Calculated properties

formula & system & functional & remark & E$_{c}$ − ε(+/-) [eV] \\
\hline
N on O's site in amorphous InGaZnO4 of low density (5.24 g/cm³) & at an O site originally bonded to Zn at 1.99 Å, Zn at 2.00 Å, In at 2.05 Å, In at 2.16 Å & hybrid DFT (HSE06) & a learned potential made the glass; not checked against measurements, and a related check on crystals missed; the RPA puts such levels lower in energy; one site in one model & 0.92 \\